Calculated properties

We ran r2SCAN meta-GGA on hexagonal LaRh6Si3Sb (P-6m2) and found that its length of lattice vector a is 7.207 Å and its c lattice constant is 3.860 Å. When neutral Li_S in orthorhombic Li2SO4 (Cmcm) (42 atoms per supercell) is calculated with r²SCAN+rVV10, the net spin magnetization integrated over the cell is 5 μ_B and the maximum local spin moment is 1.249 μ_B. When a (110)-oriented monoclinic Sc2CrF8 surface (C2/m) (10.2 Å thick) is calculated with r²SCAN+rVV10, the ionisation energy is 5.52 eV. When a film, in (110) orientation, of ScAuAg (~7 Å thick, outermost Ag replaced by Cu) is calculated with DFT (PBEsol), the density of electronic states g(E) within roughly 0.2 eV on either side of the Fermi level is 0.693 states/eV per atom. We ran r²SCAN+rVV10 on monoclinic Y2Co2In (C2/c) and found that its density of electronic states g(E) within roughly 0.4 eV on either side of the Fermi level is 0.865 states/eV per atom, its spin polarization P close to the Fermi level is -30.56 % and its maximum local spin moment is 1.232 μ_B. When neutral V_Sc in orthorhombic ScGaAlN3 (Cmc2_1) (24 atoms per supercell) is calculated with TPSS, the net spin magnetization integrated over the cell is 2.998 μ_B and the maximum local spin moment is 0.736 μ_B. When FeCo2 (C2/m) is calculated with EAM (force field), the atomic volume is 11.3 Å³ per atom. We ran HSE03 on a (101)-oriented tetragonal VCo3Ga2 surface (P4/mmm) (10.4 Å thick) and found that its E_vac − E_F is 3.94 eV. When Ca2H3Cl (P-3m1) is calculated with r2SCAN meta-GGA, the bulk elastic modulus is 48 GPa. When Re substituting for Mo (next to 2 Mo and 6 Ta) in TaMo2 (P-3m1) (1 in 24) is calculated with r2SCAN meta-GGA, the density of electronic states g(E) within roughly 0.4 eV on either side of the Fermi level is 0.513 states/eV per atom. When neutral V_Pd (6-fold site) in monoclinic Pd7InSb2As2 (C2/m) (48-atom cell, chemical potentials of the pure elements) is calculated with r²SCAN+D3(BJ) (remark: doubtful: it includes the strain energy of another functional's geometry), the energy of formation is 1.65 eV. When Al substituting for B (7-fold site) in FeB4 (P63/mmc) (1 in 32) is calculated with PBEsol+DMFT, the largest paramagnetic-state d-shell local moment at long times is 0.682 μ_B and the largest instantaneous d-shell moment m_inst is 1.812 μ_B. When Ni2SiO4 (Fd-3m) is calculated with r²SCAN0, the net magnetic moment μ is 0.57 Bohr magnetons per atom. When Fe_Rh in hexagonal TiRh3 (P6_3/mmc) (1 of 18 replaced) is calculated with r2SCAN meta-GGA, the substitutional energy is 0.55 eV. When a neutral P-on-Pd antisite (4-fold site) in La2Pd4P3 (C2) (36-atom cell) is calculated with r2SCAN meta-GGA, the mean outward displacement of first-shell atoms from the defect site is 0.179 Å and the max. displacement of host atoms is 0.217 Å. We ran DFT (PBEsol) on a neutral Au interstitial in InAu2Bi (Pm) (24-atom cell) and found that its density of electronic states g(E) within roughly 0.4 eV on either side of the Fermi level is 0.357 states/eV per atom. When a (101)-oriented tetragonal Sc5PtNi4 surface (P4/mmm) (9.3 Å thick) is calculated with DFT (PBEsol), the E_vac − E_F is 3.77 eV. We ran PET-OMat-S (machine-learned potential) on a (10-10)-oriented hexagonal Co3Ni surface (P6_3/mmc) (8.5 Å thick) and found that its surface energy per unit area is 2.29 J m-2. We ran r2SCAN meta-GGA on neutral V_Ag (11-fold site) in tetragonal Ag5ZnIn (P4/mmm) (28 atoms per supercell) and found that its density of electronic states g(E) within roughly 0.4 eV on either side of the Fermi level is 0.328 states/eV per atom. We ran rev-vdW-DF2 on Bi_Sn (next to 2 S and 4 Te) in monoclinic TiSn3S4Te4 (C2) (1 of 6 replaced) and found that its density of electronic states g(E) within roughly 0.4 eV on either side of the Fermi level is 0.398 states/eV per atom. We ran MS-B86bl on mitrofanovite Pt3Te4 (R-3m) and found that its density of electronic states g(E) within roughly 0.4 eV on either side of the Fermi level is 0.326 states/eV per atom. When orthorhombic BaAg2HfSe4 (I222) is calculated with HSE06 hybrid DFT, the atomic volume is 28.7 Å³ per atom. When Ni_Au in cubic MgYAuCu (F-43m) (1 of 8 replaced) is calculated with DFT (PBEsol), the density of electronic states g(E) within roughly 0.4 eV on either side of the Fermi level is 0.606 states/eV per atom. When Se_S (site 2 of 5) in triclinic Hf2TaS5Te (P1) (1 of 20 replaced) is calculated with HSE06+D3(BJ) (remark: doubtful: it includes the strain energy of another functional's geometry), the substitutional energy is 0.25 eV. We ran optB88-vdW on a (110)-oriented tetragonal ordered LaIn0.5Ga0.5 surface (P4/mmm) (8.0 Å thick) and found that its E_vac − E_F is 3.57 eV. When neutral V_Te (6-fold site) in monoclinic ordered BiSbS1.5Te1.5 (C2/m) (30-atom cell, chemical potentials of the pure elements) is calculated with DFT-LDA (remark: doubtful: it includes the strain energy of another functional's geometry), the energy of formation is 1.83 eV. We ran HSEsol on the (100) surface of Cs2NiH4 (I4/mmm) (6.1 Å film) and found that its ionisation energy is 4.02 eV. When a (010)-oriented laurionite-type BaHOCl surface (11.9 Å thick) is calculated with r²SCAN+rVV10, the computed smallest direct gap is 5.099 eV. We ran HISS on a (10-10)-oriented rhombohedral PbSnPo2 surface (R-3m) (8.0 Å thick) and found that its conduction band minimum below the vacuum level is 4.01 eV. When O_F (site 1 of 2) in trirutile-type Li2TiF6 (8.33% O substitution) is calculated with r2SCAN meta-GGA, the computed E_LUMO − E_HOMO is 1.686 eV. When the (001) surface of SnS (P4/nmm) (17.2 Å film) is calculated with DFT (PBEsol) (remark: doubtful: the reference from which the result counts may be unsound), the surface energy per unit area is 0.14 J m-2. When K3Sb2 (C2/c) is calculated with HSE06 hybrid DFT, the density of electronic states g(E) within roughly 0.4 eV on either side of the Fermi level is 0.604 states/eV per atom.